{"formula": "(100)-oriented Ag2GeS2Te surface", "sg": "Imm2", "case": "6.2 Å thick film", "xc": "HSE06", "surface energy [J/m2]": 0.29}
{"formula": "(001)-oriented LaPtGe2 surface", "sg": "Cmcm", "case": "11.0 Å thick film", "xc": "HSE06", "remark": "doubtful: it includes the strain energy of another functional's geometry", "surface energy [J/m2]": 1.03}
{"formula": "(10-10)-oriented Ca2Au3Zn6 surface", "sg": "P-62m", "case": "6.6 Å thick film", "xc": "PET-OMat-S (machine-learned potential)", "surface energy [J/m2]": 0.77}
{"formula": "(100)-oriented SrCo2Ga5 surface", "sg": "Immm", "case": "9.9 Å thick film", "xc": "HSE06", "remark": "doubtful: it includes the strain energy of another functional's geometry", "surface energy [J/m2]": 1.26}
{"formula": "(010)-oriented CaO2 surface", "sg": "C2/c", "case": "7.1 Å thick film", "xc": "MACE-MPA-0 (machine-learned potential)", "surface energy [J/m2]": 1.41}
{"formula": "Ti4TaAl5", "sg": "P4/mmm", "case": "(101) surface, 8.3 Å film", "xc": "r2SCAN+SOC", "remark": "doubtful: it includes the strain energy of another functional's geometry", "surface energy [J/m2]": 2.21}
{"formula": "(100)-oriented BiMnO3 surface", "sg": "Pnma", "case": "5.6 Å thick film", "xc": "r²SCAN", "surface energy [J/m2]": 0.64}
{"formula": "(100)-oriented AuAg2In surface", "sg": "I4/mmm", "case": "8.2 Å thick film", "xc": "HSE06", "remark": "doubtful: it includes the strain energy of another functional's geometry", "surface energy [J/m2]": 0.90}
{"formula": "(0001)-oriented Ta2Nb5 surface", "sg": "R-3m", "case": "13.3 Å thick film", "xc": "HSE06", "remark": "doubtful: it includes the strain energy of another functional's geometry", "surface energy [J/m2]": 2.89}
{"formula": "CsTiTe2", "sg": "C2/c", "case": "(001) surface, 11.8 Å film", "xc": "r2SCAN+D3(BJ)", "remark": "doubtful: it includes the strain energy of another functional's geometry", "surface energy [J/m2]": 0.57}
{"formula": "(100)-oriented RhAsS surface", "sg": "Pmn2_1", "case": "9.1 Å thick film", "xc": "HSE06", "remark": "doubtful: it includes the strain energy of another functional's geometry", "surface energy [J/m2]": 1.56}
{"formula": "(11-20)-oriented ZnGa4As4S surface", "sg": "R3m", "case": "6.0 Å thick film", "xc": "HSE06", "surface energy [J/m2]": 0.66}
{"formula": "(001)-oriented Fe2Pd8Al surface", "sg": "C2/m", "case": "5.8 Å thick film", "xc": "MACE-MPA-0 (machine-learned potential)", "surface energy [J/m2]": 1.70}
{"formula": "(100)-oriented CaRhSi surface", "sg": "P4/nmm", "case": "14.3 Å thick film", "xc": "HSE06", "remark": "doubtful: it includes the strain energy of another functional's geometry", "surface energy [J/m2]": 1.18}
{"formula": "(11-20)-oriented SrAl2As2 surface", "sg": "P6_3/mmc", "case": "4.0 Å thick film", "xc": "GGA-PBEsol", "surface energy [J/m2]": 0.67}
{"formula": "YbCeSe3", "sg": "Cmcm", "case": "(110) surface, 15.2 Å film", "xc": "r²SCAN", "remark": "doubtful: it includes the strain energy of another functional's geometry", "surface energy [J/m2]": 0.82}
{"formula": "alpha-cristobalite SiO2", "sg": "P41212", "case": "(001) surface, 7.0 Å film", "xc": "SCAN", "remark": "doubtful: it includes the strain energy of another functional's geometry", "surface energy [J/m2]": 2.18, "measured": "SiO2 (amorphous): mean surface energy = 0.27 J/m² (surface enthalpy)"}
{"formula": "(010)-oriented TaPd6Cu5 surface", "sg": "Cmmm", "case": "17.6 Å thick film", "xc": "r²SCAN", "surface energy [J/m2]": 1.60}
{"formula": "(10-10)-oriented Hf2Ni4ZnIn surface", "sg": "P-3m1", "case": "3.6 Å thick film", "xc": "MACE-MPA-0 (machine-learned potential)", "surface energy [J/m2]": 2.23}
{"formula": "Hf2Pt3", "sg": "I4/mmm", "case": "(001) surface, 21.8 Å film", "xc": "GGA-PBEsol", "surface energy [J/m2]": 2.31}
{"formula": "(100)-oriented AgZn2AlSe4 surface", "sg": "I-42m", "case": "14.4 Å thick film", "xc": "r2SCAN+SOC", "remark": "doubtful: it includes the strain energy of another functional's geometry", "surface energy [J/m2]": 0.65}
{"formula": "(001)-oriented MgSi2O5 surface", "sg": "Cmcm", "case": "14.4 Å thick film", "xc": "HSE12s", "remark": "doubtful: it includes the strain energy of another functional's geometry", "surface energy [J/m2]": 0.93}
{"formula": "Hf2PtNiSi2", "sg": "R3m", "case": "(11-20) surface, 4.2 Å film", "xc": "HSE12s", "remark": "doubtful: it includes the strain energy of another functional's geometry", "surface energy [J/m2]": 2.21}
{"formula": "(100)-oriented ScTi2PtN surface", "sg": "I4/mcm", "case": "11.4 Å thick film", "xc": "GAM", "remark": "doubtful: it includes the strain energy of another functional's geometry", "surface energy [J/m2]": 2.02}